First-principles data

Q: What does binary-encounter-Bethe (BEB) theory on Hartree-Fock orbitals with an ωB97M-V threshold give for gaseous BeCl (name: beryllium monochloride) (remark: this method missed its lab check)?
A: The peak total electron-impact ionization cross section is 5.35 Å².

Task: estimate the binary-encounter-Bethe (BEB) theory on Hartree-Fock orbitals with an ωB97M-V threshold result for gaseous SiF2(SMe) (name: difluoro(methanethiolato)silicon) (remark: this method missed its lab check).
Answer: peak total electron-impact ionization cross section 10.3 Å²

Q: What does binary-encounter-Bethe (BEB) theory on G0W0 levels//ωB97X-D3(BJ) give for gaseous ZnCl2 (name: zinc dichloride) (remark: this method missed its lab check)?
A: The peak total electron-impact ionization cross section is 9.39 Å².

Task: estimate the binary-encounter-Bethe (BEB) theory on G0W0 levels//ωB97X-D3(BJ) result for gaseous YBr2(NH2) (name: amidodibromoyttrium) (remark: not checked against measurements).
Answer: peak total electron-impact ionization cross section 16.3 Å² and electron energy at the peak of the ionization cross section 63 eV

Task: estimate the binary-encounter-Bethe (BEB) theory on G0W0 levels//ωB97X-D3(BJ) result for gaseous GeCl(OMe) (name: chloro(methoxo)germanium) (remark: this method missed its lab check).
Answer: peak total electron-impact ionization cross section 11.7 Å²

Q: What does binary-encounter-Bethe (BEB) theory on G0W0 levels//ωB97X-D3(BJ) give for gaseous HfCl3(hmds) (name: (bis(trimethylsilyl)amido)trichlorohafnium) (remark: not checked against measurements)?
A: The peak total electron-impact ionization cross section is 41.9 Å² and the electron energy at the peak of the ionization cross section is 70 eV.

Q: What does binary-encounter-Bethe (BEB) theory on G0W0 levels//ωB97X-D3(BJ) give for gaseous Co(NH2)(cod) (name: amido(1,5-cyclooctadiene)cobalt) (remark: not checked against measurements)?
A: The peak total electron-impact ionization cross section is 28.9 Å² and the electron energy at the peak of the ionization cross section is 78 eV.

Q: What does binary-encounter-Bethe (BEB) theory on Hartree-Fock orbitals with an ωB97M-V threshold give for gaseous SiF2(OiPr) (name: difluoro(isopropoxo)silicon) (remark: this method missed its lab check)?
A: The peak total electron-impact ionization cross section is 12.8 Å².

Task: estimate the binary-encounter-Bethe (BEB) theory on G0W0 levels//ωB97X-D3(BJ) result for gaseous YCl3(PH3) (name: trichloro(phosphine)yttrium) (remark: not checked against measurements).
Answer: peak total electron-impact ionization cross section 19.7 Å² and electron energy at the peak of the ionization cross section 66 eV

Task: estimate the binary-encounter-Bethe (BEB) theory on G0W0 levels//ωB97X-D3(BJ) result for gaseous SiMe(OEt)2 (name: diethoxo(methyl)silicon) (remark: this method missed its lab check).
Answer: peak total electron-impact ionization cross section 21.6 Å²

Q: What does binary-encounter-Bethe (BEB) theory on G0W0 levels//ωB97X-D3(BJ) give for gaseous 2-C5F8 (name: octafluoro-2-pentyne) (remark: this method missed its lab check)?
A: The peak total electron-impact ionization cross section is 16.4 Å².

Task: estimate the binary-encounter-Bethe (BEB) theory on G0W0 levels//ωB97X-D3(BJ) result for gaseous CrF3 (name: chromium trifluoride) (remark: not checked against measurements).
Answer: peak total electron-impact ionization cross section 6.97 Å² and electron energy at the peak of the ionization cross section 118 eV

Task: estimate the binary-encounter-Bethe (BEB) theory on G0W0 levels//ωB97X-D3(BJ) result for gaseous PdI (name: palladium monoiodide) (remark: not checked against measurements).
Answer: peak total electron-impact ionization cross section 12.4 Å² and electron energy at the peak of the ionization cross section 62 eV

Task: estimate the binary-encounter-Bethe (BEB) theory on Hartree-Fock orbitals with an ωB97M-V threshold result for gaseous SiH2(nBu) (name: butyldihydridosilicon) (remark: this method missed its lab check).
Answer: peak total electron-impact ionization cross section 14.8 Å²

Q: What does binary-encounter-Bethe (BEB) theory on G0W0 levels//ωB97X-D3(BJ) give for gaseous Zn(NCO) (name: (isocyanato)zinc) (remark: this method missed its lab check)?
A: The peak total electron-impact ionization cross section is 7.90 Å².

Task: estimate the binary-encounter-Bethe (BEB) theory on Hartree-Fock orbitals with an ωB97M-V threshold result for gaseous SiHFClI (name: chlorofluoroiodosilane) (remark: this method missed its lab check).
Answer: peak total electron-impact ionization cross section 11.6 Å²

Q: What does binary-encounter-Bethe (BEB) theory on G0W0 levels//ωB97X-D3(BJ) give for gaseous Si(SiH3)Cl (name: chloro(silyl)silicon) (remark: this method missed its lab check)?
A: The peak total electron-impact ionization cross section is 12.2 Å².

Task: estimate the binary-encounter-Bethe (BEB) theory on G0W0 levels//ωB97X-D3(BJ) result for gaseous Ru(Me-amd)(CO)2 (name: dicarbonyl(N,N'-dimethylacetamidinato)ruthenium) (remark: not checked against measurements).
Answer: peak total electron-impact ionization cross section 28.5 Å² and electron energy at the peak of the ionization cross section 78 eV

Task: estimate the binary-encounter-Bethe (BEB) theory on Hartree-Fock orbitals with an ωB97M-V threshold result for gaseous AlHFCl (name: chlorofluorohydridoaluminium) (remark: this method missed its lab check).
Answer: peak total electron-impact ionization cross section 6.73 Å²

Q: What does binary-encounter-Bethe (BEB) theory on G0W0 levels//ωB97X-D3(BJ) give for gaseous P(NCO)3 (name: tris(isocyanato)phosphine) (remark: this method missed its lab check)?
A: The peak total electron-impact ionization cross section is 16.3 Å².

Q: What does binary-encounter-Bethe (BEB) theory on G0W0 levels//ωB97X-D3(BJ) give for gaseous Ge(NH2)2 (name: diamidogermanium) (remark: this method missed its lab check)?
A: The peak total electron-impact ionization cross section is 9.56 Å².

Task: estimate the binary-encounter-Bethe (BEB) theory on Hartree-Fock orbitals with an ωB97M-V threshold result for gaseous La(NMe2)2(OH) (name: bis(dimethylamido)(hydroxo)lanthanum) (remark: not checked against measurements).
Answer: peak total electron-impact ionization cross section 23.2 Å² and electron energy at the peak of the ionization cross section 76 eV

Task: estimate the binary-encounter-Bethe (BEB) theory on G0W0 levels//ωB97X-D3(BJ) result for gaseous AlMe2(dmae) (name: (2-dimethylaminoethoxo)dimethylaluminium) (remark: this method missed its lab check).
Answer: peak total electron-impact ionization cross section 25.0 Å²

Q: What does binary-encounter-Bethe (BEB) theory on G0W0 levels//ωB97X-D3(BJ) give for gaseous Ta(NtBu)F2 (name: (tert-butylimido)difluorotantalum) (remark: not checked against measurements)?
A: The peak total electron-impact ionization cross section is 20.7 Å² and the electron energy at the peak of the ionization cross section is 80 eV.